Simulation summary

The (110) surface of TiMnZnPb in Pmm2 (7.1 Å film) was studied in DFT-PBEsol (remark: doubtful), where its magnetic moment per atom equals 0.6 μ_B/atom.
Within PET-OMat-S (machine-learned potential), the (010) surface of Ga5AsSb4 in Cm (4.3 Å film) is found to have a surface energy σ of 0.4 J/m2.
The (11-20) surface of GeSnSSe in R3m (4.0 Å film) was studied in HSE06@PBE, where its calculated minimum direct band gap equals 1.939 eV.
Within PET-OMAD-S (machine-learned potential), Si3C2Ge in I-4m2 (remark: without LO-TO splitting) is found to have a highest Γ-point phonon frequency of 734 1/cm.